DFT results

crystal; space group; case; theory; remark; result
tetragonal As₄BiLa₅; I4/mmm; (110)-oriented surface, 12.4-Å-thick slab; HSE06; doubtful: it includes the strain energy of another functional's geometry; surface energy per unit area 0.53 J/m^2
tetragonal Al₂As₂InSb; I4̄m2; (100)-oriented surface, 10.6-Å-thick slab; r2SCAN; -; surface energy per unit area 0.67 J/m^2
NbS₃SeW; -; neutral selenium antisite on the sulfur site (site 2 of 3) in a sheet, 36 atoms/cell; r2SCAN; -; mean density of states in a window of roughly ±0.4 eV centred on E_F 0.399 states/eV per atom
Cs3Ag3P2; R-3m; -; r2SCAN; -; B_0 23 GPa
tetragonal CuPdSn; I4/mmm; (001)-oriented surface, 6.8-Å-thick slab; r2SCAN+SOC; doubtful; mean density of states in a window of roughly ±0.2 eV centred on E_F 0.451 states/eV per atom
hexagonal HgMnSe₂; P6₃/mmc; neutral mercury monovacancy, 32 atoms/cell; HSE06; -; "total spin magnetic moment of the cell 24 Bohr magnetons; maximum spin magnetic moment on a single atom 3.722 Bohr magnetons"
CsRbBi2O5; P1; -; PBEsol+D3(BJ); doubtful; hole effective mass (harmonic mean over directions) 1.308 m0
Na2NiVF7; Imma; neutral V vacancy, 44-atom cell; r2SCAN+rVV10; not the ground state; "total spin magnetic moment of the cell 11 Bohr magnetons; maximum spin magnetic moment on a single atom 1.669 Bohr magnetons"
rhombohedral BrF₆Rb; R3̄m; -; HSE06+BSE; -; "binding energy of the lowest Q = 0 exciton 2.916 eV; energy of the lowest optically active exciton 3.227 eV"
Ca3V2O8; C2/m; -; HSE06; doubtful; hole effective mass (harmonic mean over directions) 2.230 m0
monoclinic wolframite-type CuO₄W; -; (010)-oriented surface, 11.0-Å-thick slab; HSE06; not the ground state; maximum spin magnetic moment on a single atom 0.813 Bohr magnetons
orthorhombic CoNi₂Te₂; Ibam; (010)-oriented surface, 20.7-Å-thick slab; HSE06; -; E_vac − E_F 4.59 eV